DFT results

compound & symmetry & system & method & remark & result \\
\hline
monoclinic ZrO$_{2}$ & - & native O interstitial adjacent to Si incorporated on the Zr sublattice, charge -1, spin 1/2, about C1 symmetry, nucleus: O with 1 O at 1.99 Å and 3 Zr at 2.16 to 2.17 Å, 1.99 Å from the atom with the most spin & HSE06 & this charge is never the stable one & ¹⁷O Fermi contact term -65.8 MHz; anisotropic ¹⁷O hyperfine coupling constant b (A∥ = a + 2b) -77.2 MHz; oxygen-17 quadrupole coupling constant (QCC) -6.14 MHz; EFG asymmetry parameter η 0.14; Voronoi spin population of the atom 0.469 electrons; spin-up minus spin-down s occupation in the atom's PAW sphere 0.011 electrons \\
diamond-cubic Ge & - & C on a lattice site adjacent to As on a lattice site, net spin moment: 0 μB for charge +1, 1 μB for charge 0 & r2SCAN & a lower electronic state was found; the pair isn't bound at some charges; from an extrapolated curve; such values missed their lab check & Franck–Condon energy E$_{FC}$ in final charge state 0, from the ground-state geometry of initial charge state +1 0.33 eV; Huang–Rhys factor S for relaxation in charge state 0 from the geometry of charge state +1 26 \\
initially bare 4H-SiC(11$\bar{2}$0) after adsorption of 22.4 F per nm² & - & reaction F(g) → F(surface), 1.07 nm² slab cell & RPBE//r2SCAN+rVV10 & r2SCAN+rVV10 missed its lab check on metals; a rebuilt layer, which a real surface needn't reach & mean ΔE$_{rxn}$ from zero up to this coverage -4.67 eV \\
sphalerite ZnTe & - & Sn incorporated on the Zn sublattice, 1×10²⁰ cm⁻³ neutral defects, tin relaxed off-site into a vacancy–interstitial-like configuration & HSE06 (partly with r2SCAN force constants) + T-matrix and Boltzmann transport & the same calculation in r2SCAN missed its lab check & lattice thermal conductivity at room temperature with defect scattering from the mass difference only 16.2 W/m·K; lattice thermal conductivity at room temperature with defect scattering from force-constant changes only 8.34 W/m·K \\
the reaction Ru(CH2CHCHCH2)(PhEt)* → Ru(cyclo[C(CHCH3)CHCHCHCHCH])(CH2CHCHCH2)* + H* on Ru(0001) precovered with 10.1 H per nm² & - & 1.59 nm² cell, PhEt: ethylbenzene & rev-vdW-DF2 & this method missed its lab check on clean surfaces' barriers; an adsorbate's ring lies on the surface, and has nearly left its metal; the search may have missed a lower arrangement of the layer & activation energy from the adsorbed reactant 0.46 eV \\
polar orthorhombic (Pca21) Hf0.5Zr0.5O2 with Ti on 12.5% of the cation sites & - & (001) film at -2% biaxial strain, one quasi-random Hf14Zr14Ti4O64 cell, lowest unconstrained path found for polarization reversal in 32 formula units & r2SCAN & not checked against measurements; the path passes a structure below both polar states & ΔE$_{sw}$ (switching barrier) 23.4 meV per formula unit \\
rhombohedral TiBaO$_{3}$ & - & Fe incorporated on the Ti sublattice & HSE06 & a charge may not be stable; the carriers may be the host's own; a further charge may be stable; this method missed its lab check & most positive stable charge state 4 e \\
an O vacancy with added 2 H near the interface of Al2O3 on Ge(001) & - & 0.4 Å into the amorphous Al2O3 from interface 1, the upper (001) face of Ge against Al2O3 & TASK & one site in one model; one charge is only metastable; the same calculation in HSE06 missed its lab check & -1/-2 CTL with respect to the VBM of Ge 0.93 eV \\
reaction Si2H6* → 2 SiH3* on Si-terminated IrSi(011) (axes b < a < c) precovered with 7.6 Si per nm² & - & slab cell with a surface area of 1.57 nm² & harmonic transition-state theory on RPBE//rev-vdW-DF2 & the reactant is unbound in this method, so this means little & log10 of the forward rate coefficient in s⁻¹ at 200 °C 4.0; log10 of the forward rate coefficient in s⁻¹ at 300 °C 5.3; log10 of the forward rate coefficient in s⁻¹ at 400 °C 6.3 \\
bare TiN(100) surface & - & surface Ti atom (bonded to 5 N, and to C of the adsorbate; 0.1 Å above the adsorbate-free surface's top heavy atom; one of 2 alike) beside the adsorbed product of the step ZnEt* → Zn* + Et* (earlier: ZnEt2 dissociates at its bond to Et), coverage 0.86 × 10¹⁴ cm⁻² & r2SCAN on r2SCAN+rVV10 geometries & the product may have lower forms & ground-state partial charge on Ti from Bader analysis 1.93 e; q$_{Bader}$(Ti) with the core hole (hole charge included) 1.55 e \\
TiB$_{2}$ & #191 & interstitial N diffusion, along [001], the fastest diffusion direction, p(NH$_{3}$) = p(H$_{2}$) = 1 bar, assuming a dilute solution and no compound formation & PBEsol + harmonic transition-state theory on rescaled r2SCAN geometries and vibrations & not checked against measurements; one hop wasn't confirmed by a DFT saddle, so a barrier may be higher; reaching this path from the most stable site may cost more & log₁₀[Φ/(atoms m⁻¹ s⁻¹)] at 100 °C -54.6; log₁₀[Φ/(atoms m⁻¹ s⁻¹)] at 400 °C -19.9; log₁₀[Φ/(atoms m⁻¹ s⁻¹)] at 800 °C -3.5 \\
wurtzite ZnO & #186 & O vacancy adjacent to Cu incorporated on the Zn sublattice, net spin moment: 0 μB for charge +1, 1 μB for charge 0 & HISS & a lower electronic state was found; one charge is never the lowest (negative U); one vibration describes it poorly; such values missed their lab check & Huang–Rhys factor S for relaxation in charge state +1 from the geometry of charge state 0 190; 1D effective phonon energy ħΩ, charge +1, +1/0 CCD 15 meV; 1D effective phonon energy ħΩ, charge 0, +1/0 CCD 20 meV \\
single Ge atom adsorbed on clean GaN(10$\bar{1}$0) & - & - & transition-state theory on PBEsol with r2SCAN+rVV10's prefactor & the same calculation in r2SCAN+rVV10 missed its lab check on barriers; the adatom is metastable, as it's lower once it enters or rearranges the surface; the prefactor is assumed, and may be tenfold off & hopping rate per path in the second easiest direction at 25 °C 3.4e-14 s⁻¹; hopping rate per path in the second easiest direction at 100 °C 6e-09 s⁻¹; hopping rate per path in the second easiest direction at 250 °C 0.0057 s⁻¹; hopping rate per path in the second easiest direction at 400 °C 12 s⁻¹ \\
O diffusion along the coincidence interface of Ru(0001) with β-Si3N4(0001) & - & 25:3 surface unit cells, twist angle 30°, in-plane strain in Si$_{3}$N$_{4}$ of 2.6% and 2.6% & RPBE & the same calculation in r2SCAN missed its lab check; an idealized interface & total activation energy for diffusion along [2$\bar{1}$$\bar{1}$0] 1.79 eV; total activation energy for diffusion along [01$\bar{1}$0] 1.79 eV; activation energy difference relative to bulk diffusion, along the easiest direction 0.81 eV; activation energy in the easiest direction minus the bulk value, plus the segregation energy -2.34 eV \\
the reaction N2O* → N2* + O* on Mo(110) precovered with 1.8 CH2CHCHCH2 per nm² & - & 1.12 nm² cell & RPBE//rev-vdW-DF2 & the layer rearranges into a higher form than its reference, and a lower one may exist; an adsorbed state may be short-lived; it may split as it lands; the layer has a lower arrangement that the search missed; no saddle, as the path falls straight to the products; the top lies below the separated reactants or products & top of the proposed energy profile, referenced to the adsorbed reactant -0.01 eV \\
α-Ga$_{2}$O$_{3}$:Cl (R-3c) with Cl_O on 4.17% of O sites, 2.6×10²¹ cm⁻³ & - & neutral dopants in a periodic supercell, undoped r2SCAN lattice parameters, without SOC & HSE06 on r2SCAN geometries & not checked against measurements & Fermi level position with respect to the conduction band edge (E$_{F}$ − E$_{c}$) 1.878 eV \\
ZrHfO$_{4}$ & #7 & Ga incorporated on the Hf sublattice adjacent to Al incorporated on the Hf sublattice, polar orthorhombic phase, Hf and Zr in alternate (001) planes, charge -1, spin 1/2, about C1 symmetry, nucleus: Hf with 7 O at 2.05 to 2.30 Å, 3.59 Å from the atom with the most spin & PBEsol on HSE06 geometries & this charge is never the stable one; the isotropic part lacks core polarization & isotropic hyperfine coupling constant of ¹⁷⁷Hf -9.05 MHz; ¹⁷⁷Hf dipolar HFC A$_{dip}$ (A∥ = A$_{iso}$ + 2A_dip) 0.53 MHz \\
Be/Sn co-doped rocksalt AlN with 8.33% Be and 8.33% Sn on the cation sites & - & stress-free, Al$_{40}$Be$_{4}$Sn$_{4}$N$_{48}$ SQS supercell, one configuration & r2SCAN+rVV10 & - & volume per cation site 17.05 Å3 \\
OH⁻-induced splitting of Zn(OH)(H$_{2}$O)$_{2}$-TeH (ZnTe model cluster) at its Zn–Te bond under aqueous conditions & - & with 3 extra water molecules treated explicitly, 1 mol L⁻¹ etchant, via hydrolysis & ωB97M-V/SMD//B3LYP-D4 & this method missed its lab check; includes the metal's uptake of water; the metal may hold too few waters & electronic energy of the reactant complex relative to the isolated reactants -113.6 kJ/mol; electronic energy of the transition state relative to the separated reactants (Zn-O forms and Zn-Te breaks) -75.6 kJ/mol; product complex (PC) electronic energy relative to infinitely separated reactants -79.0 kJ/mol \\
amorphous In-Ga-Zn-O (In:Ga:Zn = 4:1:1) & - & O atom (bonded to 4 In; 3.41 Å from the defect) at an O vacancy (charge 0; the missing O was bonded to 4 In; nearest metals In at 1.6 Å, In at 1.9 Å, In at 2.0 Å, In at 2.7 Å and In at 3.6 Å) & LAK on r2SCAN geometries & such values missed their lab check; a learned potential made the glass & ¹⁷O QCC (C_Q) 3.37 MHz \\
VN & P-6m2 & interstitial Mn & r2SCAN & not checked against measurements & Mn defect formation energy (reference: elemental bulk Mn) 8.16 eV \\
wurtzite GaN with Zn on 16.7% of the cation sites and Sn on 16.7% of the cation sites & - & stress-free, one quasi-random Ga32Zn8Sn8N48 cell, uniform polarization reversal through the layered hexagonal structure & HSE06 on r2SCAN+rVV10 geometries & - & calculated band gap E$_{g}$ (at the transition state) 1.56 eV \\
Al(CH$_{3}$)$_{3}$* → Al(CH$_{3}$)$_{2}$* + CH$_{3}$* over RhAl(110) terminated by Al and Rh, CH$_{2}$CHCH$_{2}$ precoverage 3.0 nm⁻² & - & slab cell with a surface area of 1.01 nm² & harmonic transition-state theory on optB88-vdW//rev-vdW-DF2 & the same calculation in rev-vdW-DF2 missed its lab check on clean surfaces' barriers; the barrier may be too high, as the path starts above the reactants' lowest state; the saddle has no imaginary mode on a rigid slab; the layer rearranges into a higher form than its reference, and a lower one may exist & log10 of the forward rate coefficient in s⁻¹ at 200 °C 6.1; log10 of the forward rate coefficient in s⁻¹ at 300 °C 7.3; log10 of the forward rate coefficient in s⁻¹ at 400 °C 8.2; log10 of the reverse rate constant in s⁻¹ at 300 °C, per site at unit coverages 1.4; log10 of the unblocked reaction probability per gas-surface encounter at 300 °C (no blocking by the layer) -2.6 \\
amorphous In-Ga-Zn-O (In:Ga:Zn = 1:3:2) & - & O atom (bonded to 2 Ga and 1 Zn; 3.36 Å from the defect) at an O vacancy holding one H (charge +1; as H on metal; the missing O was bonded to 2 Ga and 2 Zn; nearest metals Zn at 1.7 Å, Ga at 1.9 Å, Ga at 2.3 Å, Zn at 2.4 Å and Ga at 3.4 Å) & r2SCAN & not checked against measurements; a learned potential made the glass; without the cell's charged background, about 0.2 eV higher per unit of positive charge; with the core hole its sign may differ & initial-state O 1s core-level shift (CLS) from the mean O binding energy in the defect-free film 0.34 eV; O 1s binding energy shift without final-state effects, relative to the same atom in the absence of the defect 0.10 eV \\
adsorbed W(CO)$_{4}$ on W(110) & - & - & optB88-vdW//rev-vdW-DF2 & the same calculation in rev-vdW-DF2 missed its lab check; a ligand is bound by another atom than usual & E$_{form}$ using solid W and CH$_{4}$, H$_{2}$O and H$_{2}$ gases as references 3.30 eV \\
polar orthorhombic (Pca21) Hf$_{0.5}$Zr$_{0.5}$O$_{2}$ with Sr on 3.12% of the cation sites and W on 3.12% of the cation sites & - & mechanically free, single Hf$_{15}$Zr$_{15}$SrWO$_{64}$ SQS, monodomain, long axis as 1, polarization as 3, sign of P taken from the fluorite reference & LDA & not checked against measurements & piezoelectric strain constant d$_{33}$ -3.3 pm/V; piezoelectric strain constant d$_{31}$ -2.2 pm/V; piezoelectric strain constant d$_{32}$ -2.0 pm/V; piezoelectric strain constant d$_{15}$ -2.1 pm/V; piezoelectric strain constant d$_{24}$ 8.7 pm/V; d$_{33}$,f of a substrate-clamped film along the c axis -4.72 pm/V \\
ferroelectric orthorhombic HfO$_{2}$ & - & Lu incorporated on the Hf sublattice, charge +1, spin 1, about C1 symmetry, nucleus: Hf with 7 O at 2.02 to 2.18 Å, 3.13 Å from the atom with the most spin & r2SCAN on HSE06 geometries & a lower, rearranged state exists; the electron may be partly the host's own; the isotropic part lacks core polarization & isotropic hyperfine coupling constant of ¹⁷⁷Hf -13.3 MHz; ¹⁷⁷Hf dipolar HFC A$_{dip}$ (A∥ = A$_{iso}$ + 2A_dip) 0.34 MHz \\
amorphous In-Ga-Zn-O (In:Ga:Zn = 5:1:6) & - & In atom (with a share of the trapped electrons; neighbours O at 2.10, 2.11, 2.23 and 2.25 Å; nearest metal In at 2.88 Å; 2.35 Å from the defect) at an O vacancy with one H 2.5 Å away (charge -1; as H on metal; the missing O was bonded to 3 In; the metals nearest to the vacant site are In at 1.9 Å, In at 2.2 Å, In at 2.4 Å, In at 2.5 Å and Ga at 3.6 Å) & HSE06 ΔSCF on r2SCAN geometries & not checked against measurements; a learned potential made the glass; it may ionize in a larger cell; metals trap two of the electrons, and in HSE06 such forms are almost never as stable as charge +1; includes a lasting rearrangement of the glass; without the cell's charged background, about 0.2 eV higher per unit of positive charge & In 3d BE shift vs. mean In BE of the defect-free film -0.15 eV \\
bixbyite Y$_{2}$O$_{3}$ & - & Y vacancy adjacent to Zr incorporated on the Y sublattice, charge -1, spin 1/2, on the Y site with 6 O at a mean 2.28 Å and the Y site with 6 O at a mean 2.28 Å, about C1 symmetry, nucleus: O with 4 Y at 2.26 to 2.32 Å, 2.79 Å from the atom with the most spin & r2SCAN on HSE06 geometries & this charge is never the stable one & oxygen-17 quadrupole coupling constant (QCC) -1.54 MHz; Voronoi spin population of the atom 0.059 electrons \\
α-cristobalite SiO$_{2}$(101) with a single-silanol density of 4.9 nm⁻² & - & band of the antisymmetric C-H stretch of CH3 bonded to C (4 modes per cell) at the reacting site after the step O-SiMe3* + SiH2(NEt2)2 → O-SiH2(NEt2)* + SiMe3(NEt2) (earlier: SiMe3(NMe2) binds at O-H and loses NMe2 as HNMe2), 1.6 nm² per periodic cell & r2SCAN+rVV10 & such values missed their lab check in r2SCAN+rVV10; the product may have lower forms & position of the band's lowest-lying mode in the harmonic approximation 3091 1/cm; highest harmonic normal-mode frequency within the band 3104 1/cm \\
amorphous In-Zn-O with In:Zn = 2:1 & - & O atom (bonded to 2 In and 1 Zn at 1.95 to 2.09 Å), quenched sample no. 5, free of defects & r2SCAN with semicore states & such values missed their lab check; a learned potential made the glass & ¹⁷O QCC (C_Q) 5.01 MHz \\
the aqueous cleavage of the Si-Si bond of SiHF-Si on an edge of a ten-atom cage cut from silicon and capped with H, as on a (100) face (a cluster model of silicon) by water (helped by H3PO4) & - & 3 further explicit waters, etchant at 1 mol/L, associative path & PBE0-D3(BJ)/SMD//B3LYP-D4 & this method missed its lab check; the change with temperature is unreliable & decadic logarithm of the Eyring–Polanyi rate per bond in s⁻¹ at 80 °C with etchant at 1 mol dm⁻³ -1.5; decadic logarithm of the Eyring–Polanyi rate per bond in s⁻¹ at 160 °C with etchant at 1 mol dm⁻³ -0.9 \\